DFT results

Compound  Space group  Case  Method  Remark  Emission FWHM at 0 K for electron capture in charge state +3 [eV]
monoclinic hafnia  P2$_1$/c, monoclinic  nitrogen interstitial neighboring a hydrogen interstitial ($\mathrm{N_{i}}$–$\mathrm{H_{i}}$), total magnetic moment 1 μB for q = +3 and 0 μB for q = +2, metastable configuration at q = +2  DD-r²SCAN  the pair isn't bound at some charges; such values missed their lab check  0.49